Computed values

monoclinic Pd3CuAu4 (space group C2/m, #12); r²SCAN; ΔEf -0.10 eV atom⁻¹
hexagonal Mo5Ge3C (space group P6_3/mcm, #193); r²SCAN; ΔEf -0.07 eV atom⁻¹
tetragonal Sc6Sn2CN (space group P4/mmm, #123); r²SCAN; ΔEf -1.10 eV atom⁻¹
monoclinic Hf2Nb3Ge4 (space group P2_1/c, #14); r²SCAN; ΔEf -0.69 eV atom⁻¹
ScFe2Ge2 (space group Pbcm); r²SCAN; ΔEf -0.37 eV atom⁻¹
hexagonal Ta4C2SbP (space group P-6m2, #187); r²SCAN; ΔEf -0.59 eV atom⁻¹
monoclinic BiSb7 (space group Pm, #6); r2SCAN+rVV10; ΔEf 0.00 eV atom⁻¹
tetragonal SrLaIr4Ge4 (space group P4/mmm, #123); r²SCAN; ΔEf -0.78 eV atom⁻¹